Within DFT-r2SCAN, the (0001) surface of SmZnSn (space group P63/mmc) (ending in Sm over Zn and, on the other side, ending in Zn over Sn) is found to have a γ_avg of 1.36 J m-2 and a mean surface stress (f_xx + f_yy)/2 (tension positive) of -0.2 N/m. The (01-18) surface of MgHgTe2 (space group R3m) (ending in HgTe (out of MgHgTe2) over MgHgTe2 and, on the other side, ending in MgTe (out of MgHgTe2) over MgHgTe2) was studied in r²SCAN+rVV10, where its γ_avg equals 0.40 J m-2 and its mean surface stress (f_xx + f_yy)/2 (tension positive) equals 0.2 N/m. Within DFT-r2SCAN, the (001) surface of monoclinic BaYCoMnO₅ (space group Pm) (outermost layer Mn, subsurface 2 O and, on the other side, outermost layer O, subsurface Ba) is found to have a γ_avg of 0.93 J m-2 and a mean surface stress (f_xx + f_yy)/2 (tension positive) of 1.6 N/m. The (001) surface of defect chalcopyrite zinc indium selenide (outermost layer half a plane of In, subsurface 2 Se) was studied in r²SCAN+rVV10, where its γ_avg equals 0.85 J m-2, its filled surface-state position with respect to the VB maximum equals 0.46 eV and its mean surface stress (f_xx + f_yy)/2 (tension positive) equals 0.4 N/m. Within DFT-r2SCAN, the (101) surface of TiTaMoGa (space group P4mm) (ending in Ti over Ga and, on the other side, ending in Mo over Ta) is found to have a γ_avg of 2.53 J m-2 and a mean surface stress (f_xx + f_yy)/2 (tension positive) of 2.9 N/m. Within DFT-r2SCAN, the (100) surface of tetragonal Sr₂IrIn₈ (space group P4/mmm) (outermost layer Sr₂IrIn₃, subsurface 5 In and, on the other side, outermost layer 5 In, subsurface Sr₂IrIn₃) is found to have a γ_avg of 0.72 J m-2 and a mean surface stress (f_xx + f_yy)/2 (tension positive) of 1.1 N/m. The (100) surface of tetragonal Sc₄Mg₃Ga (space group P4/mmm) (outermost layer 4 Sc, subsurface Mg₃Ga and, on the other side, outermost layer Mg₃Ga, subsurface 4 Sc) was studied in DFT-r2SCAN, where its γ_avg equals 1.23 J m-2 and its mean surface stress (f_xx + f_yy)/2 (tension positive) equals 1.4 N/m. The (001) surface of tetragonal TbAg₂Si₂ (space group I4/mmm) (outermost layer Si, subsurface Tb and, on the other side, outermost layer 2 Ag, subsurface Si) was studied in DFT-r2SCAN, where its γ_avg equals 1.33 J m-2 and its mean surface stress (f_xx + f_yy)/2 (tension positive) equals 1.6 N/m. The (111) surface of cubic NbNi₄Rh (space group F-43m) (outermost layer 3 Ni, subsurface Rh and, on the other side, outermost layer Nb, subsurface Ni) was studied in DFT-r2SCAN, where its γ_avg equals 2.51 J m-2 and its mean surface stress (f_xx + f_yy)/2 (tension positive) equals 2.2 N/m. Within DFT-r2SCAN, the (001) surface of monoclinic PdAuSe₄ (space group P2/m) (outermost layer Se, subsurface Au and, on the other side, outermost layer Se, subsurface Pd) is found to have a γ_avg of 0.39 J m-2 and a mean surface stress (f_xx + f_yy)/2 (tension positive) of 1.7 N/m. The (001) surface of tetragonal Mg₂PdIn (space group P4/mmm) (outermost layer Mg, subsurface Pd and, on the other side, outermost layer In, subsurface Mg) was studied in DFT-r2SCAN, where its γ_avg equals 0.75 J m-2 and its mean surface stress (f_xx + f_yy)/2 (tension positive) equals 0.6 N/m. Within r²SCAN+rVV10, the (110) surface of orthorhombic Hg₃SeS₂ (space group Cmc2₁) (outermost layer Hg₂S₂, subsurface Hg₂SeS and, on the other side, outermost layer Hg₂SeS, subsurface Hg₂SeS) is found to have a γ_avg of 0.27 J m-2 and a mean surface stress (f_xx + f_yy)/2 (tension positive) of 0.0 N/m. Within DFT-r2SCAN, the (10-10) surface of hexagonal SrAlSi (space group P-6m2) (outermost layer Al, subsurface Si and, on the other side, outermost layer Sr, subsurface Si) is found to have a γ_avg of 0.99 J m-2 and a mean surface stress (f_xx + f_yy)/2 (tension positive) of 1.4 N/m. The (0001) surface of rhombohedral ordered Hg₀.₅Cd₀.₅Te₀.₅Se₀.₅ (space group R3m) (outermost layer half a plane of Hg, subsurface Se and, on the other side, outermost layer half a plane of Hg, subsurface Te) was studied in r²SCAN+rVV10, where its γ_avg equals 0.70 J m-2 and its mean surface stress (f_xx + f_yy)/2 (tension positive) equals 1.2 N/m. Within DFT-r2SCAN, the (010) surface of orthorhombic Sc₄AsTe₃ (space group Cmmm) (outermost layer Sc₂AsTe, subsurface Sc and, on the other side, outermost layer Sc, subsurface 2 Te) is found to have a γ_avg of 0.47 J m-2 and a mean surface stress (f_xx + f_yy)/2 (tension positive) of 1.7 N/m. Within DFT-r2SCAN, the (110) surface of orthorhombic Y₃SbO₇ (space group Cmcm) (outermost layer half a plane of O, subsurface 2 O and Y and, on the other side, outermost layer half a plane of O, subsurface 3 O) is found to have a γ_avg of 1.32 J m-2, a filled surface-state position with respect to the VB maximum of 0.62 eV, a lowest empty surface level below the bottom of the conduction band of 0.57 eV and a mean surface stress (f_xx + f_yy)/2 (tension positive) of 1.9 N/m. Within DFT-r2SCAN, the (11-20) surface of rhombohedral Y₃AlO₆ (space group R-3) (outermost layer half a plane of O, subsurface Y and, on the other side, outermost layer half a plane of O, subsurface O and 2 Y) is found to have a γ_avg of 1.47 J m-2, a filled surface-state position with respect to the VB maximum of 1.06 eV, a lowest empty surface level below the bottom of the conduction band of 2.10 eV and a mean surface stress (f_xx + f_yy)/2 (tension positive) of 1.0 N/m. The (211) surface of cubic YCu₇O₁₂ (space group Im-3) (outermost layer O, subsurface YCu (out of YCu₃), O, O and O and, on the other side, outermost layer O, subsurface 2 Cu (out of YCu₃) and O) was studied in DFT-r2SCAN, where its γ_avg equals 1.40 J m-2 and its mean surface stress (f_xx + f_yy)/2 (tension positive) equals 0.7 N/m. The (110) surface of Ca3GaO (space group Pm-3m) (ending in 0.5 Ca (out of 2 Ca) over CaGaO and, on the other side, ending in 1.5 Ca (out of 2 Ca) over CaGaO) was studied in DFT-r2SCAN, where its γ_avg equals 1.05 J m-2 and its mean surface stress (f_xx + f_yy)/2 (tension positive) equals 0.2 N/m. The (0001) surface of La2YMg6 (space group P6/mmm) (ending in La2Y over 6 Mg and, on the other side, ending in 6 Mg over La2Y) was studied in DFT-r2SCAN, where its γ_avg equals 0.91 J m-2 and its mean surface stress (f_xx + f_yy)/2 (tension positive) equals 0.6 N/m. The (011) surface of orthorhombic Cs₅Cd₂Tl₁₁ (space group Amm2) (outermost layer half a plane of Cs, subsurface Cs and Tl) was studied in DFT-r2SCAN, where its γ_avg equals 0.21 J m-2 and its mean surface stress (f_xx + f_yy)/2 (tension positive) equals 0.2 N/m. Within DFT-r2SCAN, the (110) surface of monoclinic Ba₃BiRuIrO₉ (space group Cc) (outermost layer half a plane of Ba₂Bi₂, subsurface O, 2 O and 2 O and, on the other side, outermost layer half a plane of Ba₂Bi₂, subsurface O and 2 O) is found to have a γ_avg of 0.68 J m-2 and a mean surface stress (f_xx + f_yy)/2 (tension positive) of 1.1 N/m. The (010) surface of orthorhombic Na₃Y(CO₃)₃ (space group Ama2) (outermost layer 2 O, subsurface 2 O and 2 O and, on the other side, outermost layer O, subsurface O and NaCO) was studied in DFT-r2SCAN, where its γ_avg equals 0.63 J m-2, its filled surface-state position with respect to the VB maximum equals 0.76 eV, its lowest empty surface level below the bottom of the conduction band equals 0.84 eV and its mean surface stress (f_xx + f_yy)/2 (tension positive) equals 0.6 N/m. The (110) surface of orthorhombic C₁₃H₉MnNO₅ (space group Imma) (outermost layer 3 H (out of C₂H₃), subsurface O, 2 C (out of 3 C), CONH, H, 3 C, C₂H₂ (out of C₂H₃) and C and, on the other side, outermost layer H (out of C₂H₃), subsurface O, H, C (out of 3 C), 2 C (out of C₂H₃) and C) was studied in r²SCAN+rVV10, where its γ_avg equals 0.25 J m-2 and its mean surface stress (f_xx + f_yy)/2 (tension positive) equals 0.3 N/m. Within DFT-r2SCAN, the (0001) surface of rhombohedral Fe₃Co₂Al₃ (space group R3m) (outermost layer Al, subsurface Co and, on the other side, outermost layer Fe, subsurface Al, Co and Fe) is found to have a γ_avg of 2.35 J m-2 and a mean surface stress (f_xx + f_yy)/2 (tension positive) of 0.1 N/m. Within DFT-r2SCAN, the (101) surface of tetragonal Cu₂MnAlSe₄ (space group I-4) (outermost layer half a plane of Cu, subsurface Se and Mn and, on the other side, outermost layer half a plane of Cu, subsurface Se) is found to have a γ_avg of 0.55 J m-2 and a mean surface stress (f_xx + f_yy)/2 (tension positive) of 0.0 N/m. The (100) surface of cubic ZrRu₃C (space group Pm-3m) (outermost layer ZrRu, subsurface Ru₂C and, on the other side, outermost layer Ru₂C, subsurface ZrRu) was studied in DFT-r2SCAN, where its γ_avg equals 2.58 J m-2 and its mean surface stress (f_xx + f_yy)/2 (tension positive) equals 2.9 N/m. Within DFT-r2SCAN, the (001) surface of orthorhombic Zr₃InN (space group Cmcm) (outermost layer ZrIn, subsurface Zr and, on the other side, outermost layer Zr, subsurface N) is found to have a γ_avg of 1.80 J m-2 and a mean surface stress (f_xx + f_yy)/2 (tension positive) of 3.1 N/m. The (010) surface of monoclinic LuRu₃O₉ (space group P2₁/m) (outermost layer LuO₂.₅ (out of LuO₃), subsurface 2 O and, on the other side, outermost layer 0.5 O (out of LuO₃), subsurface 2 O) was studied in DFT-r2SCAN, where its γ_avg equals 1.27 J m-2 and its mean surface stress (f_xx + f_yy)/2 (tension positive) equals 0.2 N/m. Within r²SCAN+rVV10, the (110) surface of monoclinic AgGaTeSe (space group Cc) (outermost layer Ag, subsurface Te and, on the other side, outermost layer Te, subsurface Ga) is found to have a γ_avg of 0.44 J m-2 and a mean surface stress (f_xx + f_yy)/2 (tension positive) of 0.4 N/m. Within DFT-r2SCAN, the (101) surface of tetragonal Sr₃TiRuO₇ (space group I4mm) (outermost layer half a plane of O, subsurface RuO, O and Sr and, on the other side, outermost layer half a plane of O, subsurface TiO, O and Sr) is found to have a γ_avg of 1.25 J m-2 and a mean surface stress (f_xx + f_yy)/2 (tension positive) of 0.9 N/m. The (001) surface of CaAg2IrF8 (space group P2/m) (ending in 3 F over CaIr and, on the other side, ending in F over 2 Ag) was studied in DFT-r2SCAN, where its γ_avg equals 0.58 J m-2 and its mean surface stress (f_xx + f_yy)/2 (tension positive) equals 0.4 N/m.